Calculated properties

Compound, System, Functional, Remark, Result
"a-InGaZnO4 (low density, 4.75 g/cc)", "24 Ga atoms, defect-free, quenched sample 5", LAK on r²SCAN geometries, such values missed their lab check; a learned potential made the glass, all-site mean magnitude of C_Q (eQV_zz/h) for ⁷¹Ga 16.8 MHz; mean gallium-71 quadrupolar coupling magnitude C_Q for the 20 atoms with 4 oxygen nearest neighbours 17.6 MHz; mean gallium-71 quadrupolar coupling magnitude C_Q for the 4 atoms with 5 oxygen nearest neighbours 12.3 MHz
Sc in place of Al paired with a vacancy of N at the 180° domain wall on (10-10) in wurtzite AlN, "the zigzag inversion boundary IDB*, charge +1, defect at (0.333, 0.667, 0) and (-0.333, 0.333, 0) of the non-polar parent's cell, one defect per 93 Å² of wall", HSE06 on r²SCAN+rVV10 geometries, "not checked against measurements; uncorrected for its images' field, which can attract the wall", domain-wall binding energy of the defect (positive = bound) 0.311 eV; abs(ΔE) between the two domains 0.000 eV
gas-phase dissociative electron attachment e⁻ + BMe2(OiPr) → BMe(OiPr) + CH3⁻, -, PBE0-D3(BJ)//ωB97X-D3(BJ), not checked against measurements, thermodynamic threshold (T = 0 K) 4.29 eV
monoclinic (P21/c) ZrO2 where La and Ga occupy 6.25% and 6.25% of the cation sites and compensating vacancies occupy 3.12% of the O sites, "stress-free, one quasi-random Zr28La2Ga2O62 cell", DFT-HSE06, not checked against measurements, calculated electronic band gap (counting any defect levels) 5.40 eV
wurtzite AlN with 8.33% Be on the cation sublattice and 8.33% O on the anion sublattice, "stress-free, one quasi-random Al44Be4N44O4 cell", r²SCAN+rVV10, -, effective coordination of O atoms 3.0; average bond distance of O to its bonded neighbors 1.829 Å
amorphous In-Ga-Zn-O (In:Ga:Zn = 3:2:1), "O atom (bonded to 3 In and 1 Ga; 3.64 Å from the defect) at an O vacancy (charge 0; the missing O was bonded to 2 In and 2 Ga; nearest metals In at 1.9 Å, Ga at 2.2 Å, In at 2.3 Å, Ga at 2.4 Å and In at 2.9 Å)", DFT-r2SCAN, not checked against measurements; a learned potential made the glass; with the core hole its sign may differ, O 1s XPS binding energy shift (initial-state approximation) referenced to the mean of all O sites in the defect-free film 0.31 eV; initial-state O 1s core-level binding energy shift relative to the same atom in the defect-free structure 0.01 eV
one Mo atom on free-standing monolayer 1H-NbS2 with one S vacancy in the upper face, -, RPBE on rev-vdW-DF2 geometries, the same calculation in r2SCAN+rVV10 missed its lab check, "E_sheet + E_free atom − E_sheet+atom at the most stable site 4.23 eV; transition-state energy relative to the isolated atom, for passage through the sheet -2.43 eV; most favourable site energy, adatom on the perfect sheet taken as zero 0.12 eV; energy relative to an adatom on the pristine sheet at the transition state for passing through 1.91 eV"
methyl-functionalized amorphous SiO2 (model of SiOCH) with 2.8 Si-CH3/nm² and 1.4 OH/nm², "MoOCl4 adsorbed, 1.45 nm² cell", transition-state theory on HSE06-D3(BJ)//r²SCAN+rVV10, not checked against measurements; one patch of a glass that a learned potential made; the slab may have a lower form, "Arrhenius activation energy Ea,des for desorption of the intact molecule, T = 250 °C 0.79 eV; log10 of the molecular desorption rate constant in s⁻¹ at 150 °C 8.1; log10 of the molecular desorption rate constant in s⁻¹ at 250 °C 9.9; log10 of the molecular desorption rate constant in s⁻¹ at 350 °C 11.1; log10 of the molecular desorption rate constant in s⁻¹ at 450 °C 11.9"